Computed values

We ran rev-vdW-DF2 on the band of the antisymmetric Ru-C stretch of CH bonded to two C and Ru (one mode per cell) at the reacting site after the step O-H* + RuCp2 → O-Ru(C5H5)* + CpH on OH-covered monoclinic HfO2(-111) (2.3 terminal OH nm⁻², 2.3 bridging OH nm⁻²) (1.3 nm² supercell) (remark: such values missed their lab check in r2SCAN+rVV10; the product may have lower forms; less sure, as it couples to atoms that were held) and found that its ω_harm is 396 1/cm.
We ran HSE06 hybrid DFT on C on O's site next to Sn on In's site in bixbyite In2O3 (Ia-3) (charge 0, spin 1/2, on the In site with 6 O at a mean 2.18 Å, about C1 symmetry, nucleus: O with 4 In at 2.12 to 2.32 Å, 2.98 Å from the atom with the most spin) and found that its isotropic part of the ¹⁷O hyperfine tensor is -19.7 MHz, its electron–nuclear dipolar coupling constant T for ¹⁷O (A∥ = A_iso + 2T) is -8.23 MHz, its oxygen-17 quadrupole coupling constant (QCC) is 3.17 MHz, its η_EFG is 0.48, its spin density integrated over the atom's Voronoi cell is 0.045 electrons and its integrated s spin density inside the atomic PAW sphere is 0.003 electrons.
We ran PW6B95-D3(BJ)//ωB97X-D3(BJ) on the entrance-channel complex of the gas-phase GaF3 + PH3 → Ga(PH2)F2 + HF protolysis (singlet state) (remark: not checked against measurements) and found that its ΔH(298 K) relative to separated reactants is -85.1 kJ mol⁻¹.
When an O atom (bonded to 3 In; 2.57 Å from the defect) at an O vacancy (charge +2; the missing O was bonded to 1 In and 2 Ga; nearest metals Ga at 1.9 Å, In at 2.0 Å, Ga at 2.2 Å, In at 2.9 Å and Ga at 3.6 Å) in amorphous In-Ga-Zn oxide (In:Ga:Zn = 2:3:1) is calculated with r2SCAN meta-GGA (remark: such values missed their lab check; a learned potential made the glass; includes a lasting rearrangement of the glass), the ¹⁷O QCC (C_Q) is 6.64 MHz and the quadrupolar asymmetry is 0.59.
We ran HSE06 hybrid DFT on interstitial N in InGaZnO4 (P2/m) (Ga and Zn ordered in rows, charge 0, spin 1/2, about Cs symmetry, nucleus: In with 5 O at 2.16 to 2.19 Å and 1 N at 2.18 Å, 2.18 Å from the atom with the most spin) (remark: the isotropic part lacks core polarization) and found that its smallest-magnitude principal value of the ¹¹⁵In hyperfine tensor is -131 MHz, its indium-115 hyperfine tensor eigenvalue with the second-largest absolute value is -136 MHz and its largest-magnitude principal value of the ¹¹⁵In hyperfine tensor is -145 MHz.
We ran harmonic transition-state theory on rev-vdW-DF2 on H abstraction from NH3* to give NH2* and H* on Mo(321) bearing 1.2 PhEt per nm² (1.67 nm² cell, PhEt: ethylbenzene) (remark: this method missed its lab check on clean surfaces' barriers) and found that its log₁₀ of the forward rate constant k_f (s⁻¹) at 200 °C is 7.6, its log₁₀ of the forward rate constant k_f (s⁻¹) at 300 °C is 8.3, its log₁₀ of the forward rate constant k_f (s⁻¹) at 400 °C is 8.8 and its log10 k_b (s⁻¹ per site, unit coverages) at 300 °C is -4.5.
We ran r2SCAN+rVV10 on the reaction Si-O + H2 → Si-H + H-O of one molecule with one Si-O bond in a-SiO2 (normal density, bond-switching model) (transition state for attack on a representative 1.62 Å Si–O bond, attacked Si coordinated by 4 O, leaving O by 2 Si at 127° to that bond) (remark: the glass is a bond-switching model) and found that its Bader charge on Si at the site of attack is 3.20 e, its leaving O Bader charge is -1.52 e, its Bader charge on the attacking H atom of the molecule is -0.61 e and its AIM charge on the hydrogen atom being transferred is 0.56 e.
We ran PBEsol + non-self-consistent spin-orbit coupling on rescaled r2SCAN geometries on a freestanding NW (wire axis ∥ [10-10], D = 1.03 nm) of Pd2Al3 (P-3m1) (periodic Al22Pd16 cell of 38 atoms, current parallel to the wire, at 300 K) (remark: not checked against measurements) and found that its ballistic Landauer conductance at μ − E_F = -0.2 eV is 4.24 G₀, its ballistic Landauer conductance at μ − E_F = -0.1 eV is 2.95 G₀, its ballistic Landauer conductance at μ − E_F = +0.1 eV is 3.37 G₀ and its ballistic Landauer conductance at μ − E_F = +0.2 eV is 4.15 G₀.
When the reaction Al* + F* + CH3SH(g) → Al(SCH3)* + HF(g) at a top Al atom (originally bonded to 6 F) on α-AlF3(01-12), six-coordinated site (surface unit cell of 1.92 nm²) is calculated with r2SCAN+rVV10 (remark: not checked against measurements), the ΔE of ligand uptake is 0.79 eV.
We ran G0W0@ωB97X-D3(BJ)//ωB97X-D3(BJ) on gaseous PtI2 (name: platinum diiodide) (remark: not checked against measurements) and found that its ionization energy of occupied level 1, counted from the highest, degenerate levels grouped is 9.5 eV, its ionization energy of occupied level 2, counted from the highest, degenerate levels grouped is 9.8 eV, its ionization energy of occupied level 3, counted from the highest, degenerate levels grouped is 9.8 eV, its ionization energy of occupied level 4, counted from the highest, degenerate levels grouped is 9.9 eV, its ionization energy of occupied level 5, counted from the highest, degenerate levels grouped is 10.1 eV and its ionization energy of occupied level 6, counted from the highest, degenerate levels grouped is 10.7 eV.
When an O atom (bonded to 1 In and 2 Ga; 3.86 Å from the defect) at interstitial H (charge +1; as a hydroxyl; nearest metals Ga at 2.4 Å, Ga at 2.4 Å, Ga at 2.8 Å, Zn at 3.0 Å and Ga at 3.1 Å) in amorphous oxide with a metal composition of In:Ga:Zn = 1:4:1 is calculated with HSE06 on r2SCAN geometries (remark: such values missed their lab check; a learned potential made the glass), the ¹⁷O QCC (C_Q) is 3.71 MHz.
We ran HSE06 hybrid DFT on Zr on Al's site next to a vacancy of N in wurtzite AlN (P63mc) (charge -1, spin 1/2, about Cs symmetry, nucleus: Al with 4 N at 1.87 to 1.90 Å, 3.32 Å from the atom with the most spin, mean of 2 alike) (remark: the isotropic part lacks core polarization) and found that its smallest-magnitude principal value of the ²⁷Al hyperfine tensor is 7.15 MHz, its aluminum-27 A-tensor principal value ranked second by magnitude is 7.26 MHz and its largest-magnitude principal component of A(²⁷Al) is 9.44 MHz.